First-principles data

Formula & Space group & Case & Theory & Remark & Result \\
\hline
ScAl & Pm-3m & Ga migration by the vacancy mechanism, on Al's site, paired with a vacancy of Al, rich limits set by the pure elements or spontaneous vacancies, ignoring other compounds & r²SCAN & this method missed its lab check; the whole cell distorts, so it may depend on the cell's size; an upper bound; diffusion in real samples may be far faster & E$_a$ for diffusion, equilibrium c$_v$, Sc-rich 3.11 eV; E$_a$ for diffusion, equilibrium c$_v$, Al-rich 4.10 eV \\
HfB2 & P6/mmm & Na migration by the vacancy mechanism, on Hf's site, paired with a vacancy of Hf, rich limits set by the pure elements or spontaneous vacancies, ignoring other compounds & RPBE on r2SCAN geometries & the same calculation in r2SCAN missed its lab check; may not be converged with the cell's size; diffusion in real samples may be far faster & E$_a$ for diffusion, equilibrium c$_v$, Hf-rich 10.08 eV; E$_a$ for diffusion, equilibrium c$_v$, B-rich 7.14 eV \\
Nb & Im-3m & Cd migration by the vacancy mechanism, on Nb's site, paired with a vacancy of Nb & PBEsol on r2SCAN geometries & the same calculation in r2SCAN missed its lab check on differences between solutes & E$_a$ for diffusion, equilibrium c$_v$ 3.32 eV; activation energy of diffusion at a fixed vacancy concentration 0.46 eV \\
tantalum & Im-3m & vacancy-assisted Sb migration, on Ta's site, paired with a vacancy of Ta & r²SCAN & this method missed its lab check on differences between solutes & E$_a$ for diffusion, equilibrium c$_v$ 3.72 eV; activation energy of diffusion at a fixed vacancy concentration 0.56 eV \\
Ta2C & P-3m1 & Ga migration by the vacancy mechanism, on Ta's site, paired with a vacancy of Ta, rich limits set by the pure elements or spontaneous vacancies, ignoring other compounds & PBEsol on r2SCAN geometries & the same calculation in r2SCAN missed its lab check; diffusion in real samples may be far faster & E$_a$ for diffusion, equilibrium c$_v$, Ta-rich 8.53 eV; E$_a$ for diffusion, equilibrium c$_v$, C-rich 7.53 eV \\
TaN & P-6m2 & Cd migration by the vacancy mechanism, on Ta's site, paired with a vacancy of Ta, rich limits set by the pure elements or spontaneous vacancies, ignoring other compounds & r²SCAN & this method missed its lab check; diffusion in real samples may be far faster & E$_a$ for diffusion, equilibrium c$_v$, Ta-rich 6.59 eV; E$_a$ for diffusion, equilibrium c$_v$, N-rich 3.94 eV \\
titanium silicon carbide & P6$_3$/mmc & vacancy-assisted Nb migration, on Si's site, paired with a vacancy of Si & PBEsol on r2SCAN geometries & the same calculation in r2SCAN missed its lab check; diffusion in real samples may be far faster & E$_a$ for diffusion, equilibrium c$_v$, vs. bulk Si 3.50 eV \\
rhodium aluminide & Pm-3m & vacancy-mediated Al self-diffusion, self-diffusion, rich limits set by the pure elements or spontaneous vacancies, ignoring other compounds & PBEsol on r2SCAN geometries & the same calculation in r2SCAN missed its lab check; diffusion in real samples may be far faster & E$_a$ for diffusion, equilibrium c$_v$, Rh-rich 2.16 eV; E$_a$ for diffusion, equilibrium c$_v$, Al-rich 4.10 eV \\
rhenium & P6$_3$/mmc & vacancy-assisted Mn migration, on Re's site, paired with a vacancy of Re & optB86b-vdW on r2SCAN geometries & the same calculation in r2SCAN missed its lab check on differences between solutes & E$_a$ for diffusion, equilibrium c$_v$ 4.84 eV; activation energy of diffusion at a fixed vacancy concentration 1.50 eV \\
ditungsten carbide & P-31m & vacancy-assisted Sc migration, on W's site, paired with a vacancy of W, rich limits set by the pure elements or spontaneous vacancies, ignoring other compounds & RPBE on r2SCAN geometries & the same calculation in r2SCAN missed its lab check; diffusion in real samples may be far faster & E$_a$ for diffusion, equilibrium c$_v$, W-rich 4.44 eV; E$_a$ for diffusion, equilibrium c$_v$, C-rich 4.39 eV \\
zirconium disilicide & Cmcm & vacancy-assisted Cd migration, on Si's site, paired with a vacancy of Si, axes c < a < b, rich limits set by the pure elements or spontaneous vacancies, ignoring other compounds & optB86b-vdW on r2SCAN geometries & the same calculation in r2SCAN missed its lab check; diffusion in real samples may be far faster & E$_a$ for diffusion, equilibrium c$_v$, Zr-rich 1.22 eV; E$_a$ for diffusion, equilibrium c$_v$, Si-rich 2.22 eV \\
Ti$_2$AlN & P6$_3$/mmc & vacancy-assisted Cd migration, on Al's site, paired with a vacancy of Al & RPBE on r2SCAN geometries & the same calculation in r2SCAN missed its lab check; diffusion in real samples may be far faster & E$_a$ for diffusion, equilibrium c$_v$, vs. bulk Al 3.58 eV \\
hafnium nitride & Fm-3m & vacancy-assisted Ir migration, on Hf's site, paired with a vacancy of Hf, rich limits set by the pure elements or spontaneous vacancies, ignoring other compounds & RPBE on r2SCAN geometries & the same calculation in r2SCAN missed its lab check; diffusion in real samples may be far faster & E$_a$ for diffusion, equilibrium c$_v$, Hf-rich 3.26 eV; E$_a$ for diffusion, equilibrium c$_v$, N-rich 2.49 eV \\
niobium nitride & P-6m2 & vacancy-assisted Ir migration, on N's site, paired with a vacancy of N, rich limits set by the pure elements or spontaneous vacancies, ignoring other compounds & optB86b-vdW on r2SCAN geometries & the same calculation in r2SCAN missed its lab check; diffusion in real samples may be far faster & E$_a$ for diffusion, equilibrium c$_v$, Nb-rich 4.15 eV; E$_a$ for diffusion, equilibrium c$_v$, N-rich 6.82 eV \\
Ni2Al3 & P-3m1 & V migration by the vacancy mechanism, on Al's site, paired with a vacancy of Al, rich limits set by the pure elements or spontaneous vacancies, ignoring other compounds & RPBE on r2SCAN geometries & the same calculation in r2SCAN missed its lab check; an upper bound; diffusion in real samples may be far faster & E$_a$ for diffusion, equilibrium c$_v$, Ni-rich 2.32 eV; E$_a$ for diffusion, equilibrium c$_v$, Al-rich 3.31 eV \\
MoP & P-6m2 & Au migration by the vacancy mechanism, on Mo's site, paired with a vacancy of Mo, rich limits set by the pure elements or spontaneous vacancies, ignoring other compounds & optB86b-vdW on r2SCAN geometries & the same calculation in r2SCAN missed its lab check; a structure wasn't relaxed in its final electronic state; a saddle isn't fully relaxed; diffusion in real samples may be far faster & E$_a$ for diffusion, equilibrium c$_v$, Mo-rich 5.82 eV; E$_a$ for diffusion, equilibrium c$_v$, P-rich 4.45 eV \\